Simulation summary

With r²SCAN+rVV10, we obtain for Au<sub>2</sub>InAlTe<sub>4</sub>(102) surface (space group I-4) (top layer Te, then Au<sub>2</sub>InAlTe<sub>3</sub> and, on the other side, top layer Au<sub>2</sub>InAlTe<sub>3</sub>, then Te) an average surface energy of 0.34 J/m² and a mean direction-averaged surface stress (tensile positive) of 0.4 N/m. With r²SCAN+rVV10, we obtain for La<sub>4</sub>SiAs<sub>2</sub>(101) surface (space group I-42d) (top layer As, then LaAs and, on the other side, top layer LaAs, then 2 La) an average surface energy of 1.10 J/m² and a mean direction-averaged surface stress (tensile positive) of 0.2 N/m. With r2SCAN, we obtain for the (100) surface of Ti4NiPd (space group P4/mmm) (ending in Ti2Ni over Ti2Pd and, on the other side, ending in Ti2Pd over Ti2Ni) an average surface energy of 2.34 J/m² and a mean direction-averaged surface stress (tensile positive) of 2.4 N/m. Calculations on barium indate(100) surface (space group Pmm2) (top layer In<sub>2</sub>O<sub>3</sub>, then Ba<sub>2</sub>O<sub>2</sub> and, on the other side, top layer Ba<sub>2</sub>O<sub>2</sub>, then In<sub>2</sub>O<sub>3</sub>) with r2SCAN yield an average surface energy of 0.81 J/m², an unoccupied surface-state depth (E<sub>c</sub> − E<sub>ss</sub>) of 0.34 eV and a mean direction-averaged surface stress (tensile positive) of 1.5 N/m. With r2SCAN, we obtain for the (01-11) surface of VMoC (space group P3m1) (ending in Mo over C and, on the other side, ending in V over C) an average surface energy of 2.36 J/m² and a mean direction-averaged surface stress (tensile positive) of 1.9 N/m. With r²SCAN+rVV10, we obtain for 6R-tantalum diselenide(0001) surface (top layer Se, then Ta, Se and Se and, on the other side, top layer Se, then Ta) an average surface energy of 0.21 J/m², a cleavage energy of 26.1 meV/Å² and a mean direction-averaged surface stress (tensile positive) of -0.1 N/m. With r²SCAN+U, we obtain for CoTi<sub>2</sub>O<sub>2</sub>(PO<sub>4</sub>)<sub>2</sub>(100) surface (space group P2<sub>1</sub>/c) (top layer half a plane of Co, then O) an average surface energy of 1.04 J/m², a height of occupied surface states above the valence-band maximum (VBM) of 0.31 eV and a mean direction-averaged surface stress (tensile positive) of 0.8 N/m. With r2SCAN, we obtain for the (0001) surface of CuGeAsS (space group R3m) (ending in Cu over S and, on the other side, ending in As over Ge) an average surface energy of 0.33 J/m² and a mean direction-averaged surface stress (tensile positive) of 0.2 N/m. With r²SCAN+rVV10, we obtain for Ag<sub>2</sub>CdGeTe<sub>2</sub>Se<sub>2</sub>(20-1) surface (space group C2) (top layer Ag, then Se and, on the other side, top layer Te, then Ge) an average surface energy of 0.45 J/m² and a mean direction-averaged surface stress (tensile positive) of 0.4 N/m. Calculations on Ba<sub>2</sub>Ag<sub>2</sub>CoO<sub>2</sub>Se<sub>2</sub>(103) surface (space group I4/mmm) (top layer CoO, then BaAg and, on the other side, top layer BaAg, then OSe<sub>2</sub>) with r2SCAN yield an average surface energy of 0.59 J/m², a height of occupied surface states above the valence-band maximum (VBM) of 0.33 eV and a mean direction-averaged surface stress (tensile positive) of -0.2 N/m. With r2SCAN, we obtain for La<sub>7</sub>Pd<sub>3</sub>(0001) surface (space group P6<sub>3</sub>mc) (top layer 3 La, then 3 La and 3 Pd and, on the other side, top layer La, then 3 Pd) an average surface energy of 0.89 J/m² and a mean direction-averaged surface stress (tensile positive) of 0.6 N/m. Calculations on Y<sub>3</sub>GaC(210) surface (space group Pm-3m) (top layer YGa, then Y<sub>2</sub>C and, on the other side, top layer Y<sub>2</sub>C, then YGa) with r2SCAN yield an average surface energy of 1.44 J/m² and a mean direction-averaged surface stress (tensile positive) of 1.0 N/m. With r2SCAN, we obtain for the (101) surface of Cu2InGaSe4 (space group I-4) (ending in Se over In, Se and Ga and, on the other side, ending in Cu over Se) an average surface energy of 0.45 J/m² and a mean direction-averaged surface stress (tensile positive) of 0.0 N/m. Calculations on Sr<sub>2</sub>PtCuP<sub>2</sub>(10-11) surface (space group P-6m2) (top layer Sr, then Pt and, on the other side, top layer Cu, then P) with r2SCAN yield an average surface energy of 0.97 J/m² and a mean direction-averaged surface stress (tensile positive) of 0.3 N/m. Calculations on stannite CuZn<sub>2</sub>InSe<sub>4</sub>(110) surface (top layer Se, then 2 Zn and, on the other side, top layer CuInSe<sub>2</sub>, then Se) with r2SCAN yield an average surface energy of 0.42 J/m² and a mean direction-averaged surface stress (tensile positive) of 0.2 N/m. Calculations on the (10-10) surface of Ta6C3N (space group R3) (ending in Ta6C3N over Ta6C3N) with r2SCAN yield an average surface energy of 3.46 J/m² and a mean direction-averaged surface stress (tensile positive) of 0.4 N/m. With r2SCAN, we obtain for the (110) surface of Sr2Fe3O3Se2 (space group Pbam) (ending in Fe over O and, on the other side, ending in SrSe over O) an average surface energy of 0.85 J/m² and a mean direction-averaged surface stress (tensile positive) of 1.5 N/m. Calculations on CdAlSbS(10-11) surface (space group R3m) (top layer Cd, then Sb and, on the other side, top layer S, then Al) with r²SCAN+rVV10 yield an average surface energy of 0.78 J/m² and a mean direction-averaged surface stress (tensile positive) of -0.1 N/m. With r2SCAN, we obtain for LaPt<sub>4</sub>Ge<sub>12</sub>(100) surface (space group Im-3) (top layer LaGe<sub>4</sub>, then 4 Ge and, on the other side, top layer 4 Ge, then 4 Pt) an average surface energy of 1.02 J/m² and a mean direction-averaged surface stress (tensile positive) of -0.5 N/m. Calculations on La<sub>5</sub>Ge<sub>6</sub>(001) surface (space group Cmmm) (top layer La<sub>2</sub>Ge<sub>4</sub>, then La<sub>3</sub>Ge<sub>2</sub> and, on the other side, top layer La<sub>3</sub>Ge<sub>2</sub>, then La<sub>2</sub>Ge<sub>4</sub>) with r2SCAN yield an average surface energy of 1.24 J/m² and a mean direction-averaged surface stress (tensile positive) of 0.9 N/m. With r2SCAN, we obtain for T-Mg<sub>3</sub>Mn<sub>2</sub>Al<sub>18</sub>(110) surface (top layer Mg<sub>2</sub>MnAl<sub>4</sub>, then 5 Al and, on the other side, top layer 5 Al, then 2 Al) an average surface energy of 1.11 J/m² and a mean direction-averaged surface stress (tensile positive) of 1.5 N/m. With r2SCAN, we obtain for the (100) surface of V3Al (space group Pm-3n) (ending in V2Al over V and, on the other side, ending in V over V2Al) an average surface energy of 2.30 J/m² and a mean direction-averaged surface stress (tensile positive) of 1.7 N/m. With r2SCAN, we obtain for AgAu<sub>3</sub>Zn<sub>2</sub>(110) surface (space group Cmmm) (top layer Ag, then Au and, on the other side, top layer Au, then Zn, Au and Zn) an average surface energy of 0.95 J/m² and a mean direction-averaged surface stress (tensile positive) of 1.7 N/m. Calculations on the (110) surface of Zr3Zn3N (space group Fd-3m) (ending in Zr2Zn3N over Zn and, on the other side, ending in Zn over 2 Zr) with r2SCAN yield an average surface energy of 1.93 J/m² and a mean direction-averaged surface stress (tensile positive) of 1.7 N/m. With r2SCAN, we obtain for η-carbide-type Zr<sub>4</sub>Pd<sub>2</sub>O(111) surface (top layer Zr<sub>3</sub>O, then Pd and, on the other side, top layer Pd, then 3 Zr) an average surface energy of 1.85 J/m² and a mean direction-averaged surface stress (tensile positive) of 1.6 N/m. With r2SCAN, we obtain for magnesium tetraphosphide(001) surface (space group P2<sub>1</sub>/c) (top layer Mg, then P and, on the other side, top layer P, then 2 P) an average surface energy of 0.94 J/m² and a mean direction-averaged surface stress (tensile positive) of -0.7 N/m. Calculations on MoZn<sub>6</sub>(111) surface (space group Fm-3m) (top layer 3 Zn, then MoZn<sub>3</sub> and, on the other side, top layer MoZn<sub>3</sub>, then 3 Zn) with r2SCAN yield an average surface energy of 1.27 J/m² and a mean direction-averaged surface stress (tensile positive) of 0.9 N/m. With r2SCAN, we obtain for Mg<sub>4</sub>InSn<sub>5</sub>(100) surface (space group P4/mmm) (top layer Mg<sub>4</sub>In, then 5 Sn and, on the other side, top layer 5 Sn, then Mg<sub>4</sub>In) an average surface energy of 0.54 J/m² and a mean direction-averaged surface stress (tensile positive) of 0.6 N/m. With r2SCAN, we obtain for ordered Hf<sub>0.25</sub>Ti<sub>0.75</sub>N(100) surface (space group Pm-3m) (top layer HfTiN<sub>2</sub>, then Ti<sub>2</sub>N<sub>2</sub> and, on the other side, top layer Ti<sub>2</sub>N<sub>2</sub>, then HfTiN<sub>2</sub>) an average surface energy of 1.51 J/m² and a mean direction-averaged surface stress (tensile positive) of 3.6 N/m. Calculations on Sr<sub>2</sub>Nb<sub>5</sub>O<sub>9</sub>(001) surface (space group P4/mmm) (top layer Sr, then O and, on the other side, top layer 2 O, then Nb) with r2SCAN yield an average surface energy of 1.16 J/m² and a mean direction-averaged surface stress (tensile positive) of 1.7 N/m. Calculations on Y<sub>4</sub>TaN<sub>5</sub>(101) surface (space group I4) (top layer half a plane of N, then Y) with r2SCAN yield an average surface energy of 1.70 J/m² and a mean direction-averaged surface stress (tensile positive) of 0.9 N/m. Calculations on C<sub>12</sub>H<sub>10</sub>MgO<sub>5</sub>S(010) surface (space group C2/c) (top layer S, then 2 O and, on the other side, top layer 2 H, then C<sub>2</sub>H<sub>2</sub>) with r²SCAN+rVV10 yield an average surface energy of 0.26 J/m², a height of occupied surface states above the valence-band maximum (VBM) of 0.45 eV, an unoccupied surface-state depth (E<sub>c</sub> − E<sub>ss</sub>) of 2.84 eV and a mean direction-averaged surface stress (tensile positive) of 0.0 N/m.